Formula; Space group; Functional; Remark; K/G; vl [km/s]; vt [km/s]; Average elastic wave velocity vm [km/s]; Debye characteristic temperature [K]; Minimal lattice thermal conductivity (k_min) [W/m-K]
trigonal Ti₈In₄CN₃; P3̄m1; r2SCAN; metallic, and in good metals electrons carry most of the heat; 1.53; 6.49; 3.84; 4.25; 519; 1.3
La3Ag2Al7; R-3m; r2SCAN; metallic, and in good metals electrons carry most of the heat; 1.57; 5.23; 3.07; 3.40; 367; 0.83
triclinic ZnCr₂VO₆; P1; r²SCAN+U; -; 2.23; 7.96; 4.21; 4.71; 653; 2.0
monoclinic Ba₂ZnBiAs; P2₁/m; r²SCAN+rVV10; -; 1.86; 2.98; 1.67; 1.86; 168; 0.33